First-principles data

crystal; system; functional; remark; result
an O vacancy with added 2 Cl near the interface of amorphous SiO2 on amorphous InGaZnO4 (model 2); 1.2 Å into the amorphous InGaZnO4 from interface 1; HSE06; "one site in one model; the defect moves or rebonds away from this site; a nearby site is lower; a lower structure may be missing; includes a wider rearrangement of the stack; not checked against measurements"; "total binding energy with respect to 2 isolated Cl atoms (positive = stable), with the charge state held at +2 2.28 eV; total energy gain from adding 2 free Cl atoms, with the Fermi level at the top of the valence band of amorphous InGaZnO4 2.28 eV; passivation energy gain relative to 2 free Cl atoms (positive = bound), for a midgap Fermi level in a-InGaZnO4 2.37 eV; −ΔE for the capture of 2 free Cl atoms, E_F at the CBM of a-InGaZnO4 4.99 eV"
(101)-oriented α-cristobalite SiO2 with 4.9 × 10¹⁴ surface Si-CH3 groups/cm²; "surface O atom (bonded to 2 Si; 2.8 Å below the surface's top heavy atom; one of 8 alike)"; PBEsol ΔSCF on r²SCAN+rVV10 geometries; its lab check passed, but had no case like this; binding energy E_b of the oxygen 1s level with respect to the vacuum level on a scale anchored to one measured peak 536.82 eV
amorphous Ga-Zn mixed oxide with a molar Ga-to-Zn ratio of 5:1; "O atom (bonded to 2 Ga and 1 Zn; 2.60 Å from the defect) at an O vacancy holding one H (charge +1; as H on metal; the missing O was bonded to 3 Ga; nearest metals Ga at 2.0 Å, Ga at 2.4 Å, Ga at 2.5 Å, Ga at 3.1 Å and Zn at 3.5 Å)"; r2SCAN; "such values missed their lab check; a learned potential made the glass"; "NQCC C_Q for ¹⁷O 2.38 MHz; EFG asymmetry parameter η 0.58"
(100)-(2×1) Si0.5Ge0.5 with a single H on each dimer atom, after trading 0.8 H per nm² for I; reaction H(surface) + 1/2 I2(g) → I(surface) + 1/2 H2(g), 1.23 nm² surface cell; HSE06//r²SCAN+rVV10; "r2SCAN+rVV10 missed its lab check on metals; one random arrangement of the alloy"; mean ΔE_rxn from zero up to this coverage -0.87 eV